First-principles data

MoSTe, isolated sheet, two layers, turned 180°, S over a hollow; DFT (LDA); interlayer binding energy of the bilayer: 0.186 J m-2